First-principles data

PBEsol run on ordered ScAs0.5Sb0.5 (P63/mmc, no. 194) (remark: doubtful) finished: near-Fermi-level density of states (DOS, window half-width ≈ 0.4 eV) = 0.293 states/eV per atom
PBEsol run on Ta5NbTe8 (Pm) finished: near-Fermi-level density of states (DOS, window half-width ≈ 0.4 eV) = 0.394 states/eV per atom, excess enthalpy over a mechanical mixture of P63/m Nb3Te4 and P63/m Ta3Te4 = -1.027 meV atom⁻¹
optB88-vdW run on Sc5Si3 (P63/mcm, no. 193) finished: near-Fermi-level density of states (DOS, window half-width ≈ 0.4 eV) = 0.708 states/eV per atom
PBEsol run on Pt9Ti2Zr (P4/mmm, no. 123), hafnium dopant on a titanium site (Hf_Ti), sublattice concentration 1/4 (remark: doubtful: the average over energy may be far from the value at the Fermi level itself, and can even change the other way) finished: near-Fermi-level density of states (DOS, window half-width ≈ 0.4 eV) = 0.485 states/eV per atom
vdW-DF-C09 run on BiPd14Pt (Amm2, no. 38), neutral palladium-site vacancy (V_Pd) (site 5 of 7), periodic cell with 32 atoms finished: near-Fermi-level density of states (DOS, window half-width ≈ 0.4 eV) = 1.492 states/eV per atom
HSE06 run on Sn3Pd4Sr2As (P-4m2, no. 115), neutral tin-site vacancy (V_Sn) (4-fold site), periodic cell with 30 atoms finished: near-Fermi-level density of states (DOS, window half-width ≈ 0.4 eV) = 0.384 states/eV per atom
r²SCAN run on ZrSc2YSb2 (I4mm, no. 107) finished: near-Fermi-level density of states (DOS, window half-width ≈ 0.4 eV) = 0.938 states/eV per atom
r²SCAN run on Au6PtMg (C2/m, no. 12), neutral gold-on-platinum antisite (Au_Pt), periodic cell with 32 atoms finished: near-Fermi-level density of states (DOS, window half-width ≈ 0.4 eV) = 0.303 states/eV per atom
PBEsol run on Pd3ScMg2 (P4/mmm, no. 123), neutral palladium-site vacancy (V_Pd) (next to 4 Mg, 6 Pd and 4 Sc), periodic cell with 24 atoms finished: near-Fermi-level density of states (DOS, window half-width ≈ 0.4 eV) = 0.476 states/eV per atom
PBEsol run on CdPdAg2 (P4/mmm, no. 123) finished: near-Fermi-level density of states (DOS, window half-width ≈ 0.4 eV) = 0.260 states/eV per atom
TM run on Mg2Ti3AlS8 (R-3m), neutral Ti vacancy, 28-atom cell finished: near-Fermi-level density of states (DOS, window half-width ≈ 0.4 eV) = 0.339 states/eV per atom, spin polarisation near the Fermi level = 48.84 %, total magnetic moment per cell = 1.964 Bohr magnetons, maximum local spin moment = 0.551 Bohr magnetons
HSE06 run on PbRh8Ge5Si2 (Pm, no. 6), far configuration finished: near-Fermi-level density of states (DOS, window half-width ≈ 0.4 eV) = 0.351 states/eV per atom
r²SCAN run on ordered ScSe0.75S0.25 (Cmmm, no. 65), phosphorus dopant on a selenium site (P_Se) (site 2 of 2), sublattice concentration 1/12 finished: near-Fermi-level density of states (DOS, window half-width ≈ 0.4 eV) = 0.502 states/eV per atom
r2SCAN+SOC run on Pd4Nb (I4/m, no. 87), neutral palladium-site vacancy (V_Pd), periodic cell with 40 atoms finished: near-Fermi-level density of states (DOS, window half-width ≈ 0.4 eV) = 0.706 states/eV per atom
r2SCAN+rVV10+SOC run on Sn2AlPt9 (P4/mmm, no. 123), neutral aluminum-on-tin antisite (Al_Sn), periodic cell with 24 atoms finished: near-Fermi-level density of states (DOS, window half-width ≈ 0.4 eV) = 0.432 states/eV per atom
PBEsol run on CrInO2 (R-3m, no. 166) (remark: doubtful: the moment doesn't fit the electron count, so bands are partly filled on this k-mesh) finished: near-Fermi-level density of states (DOS, window half-width ≈ 0.4 eV) = 0.368 states/eV per atom, spin polarisation near the Fermi level = 72.18 %, maximum local spin moment = 2.467 Bohr magnetons